Calculated properties

r²SCAN predicts that LiAlSnSiN4 [#7] has a formation enthalpy of -0.97 eV atom⁻¹.
HSE06 with spin-orbit coupling where it matters, averaged at 300 K, over all directions gives Be3TeSe2 [#9] an average effective mass of holes with the HSE06 hybrid functional of 0.49 mₑ.